First-principles data

We ran r2SCAN on a random solid solution of YV0.75P0.25O4 in I4_1/amd and found that its atomic volume is 13 Å³ per atom.